Computed values

SrLi4CTe (space group R3m), at 6 GPa by PET-OMat-S (machine-learned potential) => volume 15.7 Å^3/atom
trigonal Sn2C3Si3 (space group P3m1) by LDA => ΔH_f 1.24 eV atom⁻¹
hexagonal aluminum nitride (space group P-6m2) by LDA (remark: doubtful: the gap is so narrow that the bands may be crossed or inverted) => calculated energy gap 0.08 eV; vs expt.: AlN (wurtzite, P63mc): band gap = 6.2 eV (298 K)
SnPtSe4, 2D sheet, +2.4% in-plane uniaxial strain perpendicular to the shortest lattice vector, other dimensions fixed by PET-OMAD-S+D3(BJ) (machine-learned potential) => energy relative to the unstrained structure 4.501 meV atom⁻¹, σ_2D (uniaxial, tensile positive) 1.508 N/m
trigonal caesium hexafluorotitanate (space group P-3m1), (0001) in-plane biaxial strain of +0.75% by WC => energy relative to the unstrained structure 0.422 meV atom⁻¹, average in-plane stress (σ_xx + σ_yy)/2 (tensile > 0) 0.458 GPa
AlTaSe2Te2, 2D sheet, uniaxial ε = -1.5% along the shortest lattice translation by PBEsol => a-axis length 3.345 Å, length of lattice vector b 6.775 Å, mean nearest-neighbour distance 2.607 Å, vertical distance between the top and bottom atoms 3.439 Å, shortest center-to-vertex distance in the Te coordination polyhedron 2.803 Å, first-shell Te bond distance (max.) 2.870 Å
monoclinic Y2HfGeO7 (space group Cm) by PBEsol => ΔH_f -3.15 eV atom⁻¹
hexagonal Ga3Ge (space group P63/mmc) by MACE-MPA-0 (machine-learned potential) => ΔH_f 0.09 eV atom⁻¹
Ga2O3 (space group R-3) by CHGNet 0.3.0 (machine-learned potential) => B_0 136 GPa; vs expt.: Ga2O3 (β, C2/m): bulk modulus = 202 GPa
rhombohedral Bi2FeAlO6 (space group R3) by PBEsol (remark: not the ground state) => maximum local spin moment 3.921 μ_B
orthorhombic Au3Ag3Sn2 (space group Pmm2) by revPBE => volume 20.7 Å^3/atom
CuGeO2 (space group P4/nmm), at 2.5 GPa by r2SCAN => calculated energy gap 0.00 eV
orthorhombic RuCoNi3Al5 (space group Amm2), +3% strain applied along the [010] axis by PBE => calculated energy gap 0.00 eV
CaMn2V2O7 (space group Cmc21) by PBE+U => maximum local spin moment 4.570 μ_B
AgScS2 (space group R3m) by PBEsol => ΔH_f -1.27 eV atom⁻¹
Hf2Ti3N5 (space group Immm), +1.6% biaxial strain in the (001) plane by r2SCAN (remark: doubtful) => energy relative to the unstrained structure 8.932 meV atom⁻¹
cubic perovskite barium titanium oxide by HSE06 => calculated energy gap 3.14 eV; vs expt.: band gap = 3.41 eV (thermal gap from high-temperature equilibrium conductivity (above 600 C), conductivity minimum vs PO2)
hexagonal Cu7Al2Ga2 (space group P-6m2) by PBE => volume 13.7 Å^3/atom
MgSnN2 (space group P3m1) by PBE => volume 14.4 Å^3/atom
cubic LiGa3 (space group Pm-3m), using the LiAl3 cell parameters by PBEsol+D3(BJ) => lowest optical phonon frequency at Γ (imaginary shown as negative) 104.7 cm⁻¹
monoclinic SnSiSe4 (space group C2), (001) in-plane biaxial strain of +0.5% by MACE-MPA-0 (machine-learned potential) => energy relative to the unstrained structure 0.175 meV atom⁻¹, average in-plane stress (σ_xx + σ_yy)/2 (tensile > 0) 0.168 GPa
ScFeF5 (space group Cmcm) by PBE+U => ΔH_f -3.52 eV atom⁻¹
monoclinic ScBiO3 (space group Cc) by LDA => calculated energy gap 2.48 eV
stishovite (silicon dioxide) (space group P42/mnm) by PBEsol => ΔH_f -2.78 eV atom⁻¹; vs expt.: formation enthalpy = -874.4 kJ/mol (stishovite, 298 K)